Simulation summary

rev-vdW-DF2 gives the reaction Ir(MeCp)(cod)* → Ir(MeCp)* + cod* on Ir(211) precovered with 5.5 H per nm² (1.82 nm² cell, cod: 1,5-cyclooctadiene) (remark: this method missed its lab check on clean surfaces' barriers; an adsorbate's ring lies on the surface, and has nearly left its metal; the barrier may be far too high, as the path may not begin at the reactant's lowest pose; a lower path may have been missed) an activation energy from the adsorbed reactant of 0.85 eV. RPBE//rev-vdW-DF2 predicts that the reaction Rh(Me-amd)(CO)2* → Rh(Me-amd)(CO)* + CO* on Rh(111) precovered with 1.9 Me-amd per nm² (1.57 nm² cell, Me-amd: N,N'-dimethylacetamidinate) (remark: the top lies below the separated reactants or products) has an activation energy from the adsorbed reactant of -0.63 eV and a TS energy vs. gas-phase reactant of -0.64 eV.